First-principles data

| compound | case | method | remark | thermochemical threshold energy at 0 K [eV] |
|---|---|---|---|---|
| reaction Si(GeH$_{3}$)F$_{3}$(g) + e⁻ → SiF$_{3}$⁺(g) + GeH$_{3}$(g) + 2e⁻ | - | ωB97M-V//ωB97X-D3(BJ) | not checked against measurements | 12.42 |
| the gas-phase dissociative electron attachment e⁻ + HfH3Cl → HfH3 + Cl⁻ | - | CCSD(T)//ωB97X-D3(BJ) | not checked against measurements | 2.08 |
| gas-phase dissociative ionization e⁻ + MoO(Me-amd) → Mo(Me-amd)⁺ + O + 2 e⁻ | Me-amd: N,N'-dimethylacetamidinato | r²SCAN-D4//ωB97X-D3(BJ) | not checked against measurements | 12.51 |
| the gas-phase dissociative electron attachment e⁻ + AlCl2(OCH2CF3) → AlCl(OCH2CF3) + Cl⁻ | - | B2GP-PLYP-D3(BJ)//ωB97X-D3(BJ) | not checked against measurements | 1.51 |
| F⁻ + MoH$_{2}$⁺ (rearranged) ion-pair channel of gas-phase MoH$_{2}$F under electron impact | - | r²SCAN-D4//ωB97X-D3(BJ) | not checked against measurements | 9.28 |
| e + GaBr$_{3}$(THF) → GaBr$_{3}$⁻ + THF (dissociative attachment, gas phase) | thf: tetrahydrofuran | PBE0-D3(BJ)//ωB97X-D3(BJ) | not checked against measurements | -0.97 |
| the gas-phase dissociative ionization e⁻ + CFI → CI + F⁺ + 2 e⁻ | - | r²SCAN-D4//ωB97X-D3(BJ) | - | 22.48 |
| dissociative ionization of gas-phase AlCl2(OH2) by electron impact to give AlCl(OH2)⁺ + Cl + 2e⁻ | - | r²SCAN-D4//ωB97X-D3(BJ) | not checked against measurements | 11.15 |
| the gas-phase dissociative ionization e⁻ + SiF3(NCO) → SiF3 + NCO⁺ + 2 e⁻ | - | CCSD(T)//ωB97X-D3(BJ) | not checked against measurements | 17.21 |
| the gas-phase dissociative electron attachment e⁻ + WO2(NMe2) → WO2⁻ + NMe2 | - | ωB97M-V//ωB97X-D3(BJ) | not checked against measurements | 2.13 |
| electron-attachment-induced fragmentation of vapor-phase Mg(SiH$_{3}$)Cl into Mg(SiH$_{3}$)⁻ and neutral Cl | - | r²SCAN-D4//ωB97X-D3(BJ) | not checked against measurements | 3.68 |
| gas-phase ion-pair formation e⁻ + GaMe(NiPr2) → Ga(NiPr2)⁺ + CH3⁻ + e⁻ | - | PBE0-D3(BJ)//ωB97X-D3(BJ) | not checked against measurements | 8.11 |
| dissociation of an isolated GaF$_{2}$I molecule into GaFI and F⁻ upon capture of a free electron | - | r²SCAN-D4//ωB97X-D3(BJ) | not checked against measurements | 1.72 |
| gas-phase dissociative ionization e⁻ + MgMeCl → MgMe⁺ + Cl + 2 e⁻ | - | CCSD(T)//ωB97X-D3(BJ) | not checked against measurements | 11.50 |
| the gas-phase dissociative electron attachment e⁻ + GeO2 → GeO⁻ + O | - | r²SCAN-D4//ωB97X-D3(BJ) | not checked against measurements | 2.76 |
| gas-phase dissociative ionization e⁻ + GaMe2(CH2Ph) → GaMe(CH2Ph) + CH3⁺ + 2 e⁻ | - | PBE0-D3(BJ)//ωB97X-D3(BJ) | not checked against measurements | 13.07 |